DFT results

According to r2SCAN+rVV10, the reaction B-O + H2 → B-H + H-O of one molecule with one B-O bond in B-doped silica glass with B/Si = 4/15 (simulated as Si30B8O72) (product structure for a typical bond of length 1.37 Å, where the B under attack has 3 O neighbors and the departing O has 1 B and 1 Si, at 118° to the bond) (remark: the glass is a bond-switching model; the attacked bond doesn't fully break) has a distance from the attacked B to the leaving O of 1.69 Å, a distance from the attacked B to the molecule's attacking H of 1.18 Å, a distance from the molecule's attacking H to the transferred H of 2.27 Å and a distance from the leaving O to the transferred H of 0.98 Å.